Calculated properties

| Compound | Space group | Theory | Remark | Result |
|---|---|---|---|---|
| tetragonal HfVAs (001) surface | I4/mmm | RPBE | - | adsorption energy of atomic carbon at the GGA-RPBE level 3.32 eV |
| cubic LaNi₄Pt (110) surface | F4̄3m | DFT (r2SCAN) | perhaps lowered by a distortion | surface energy σ 1.32 J/m^2 |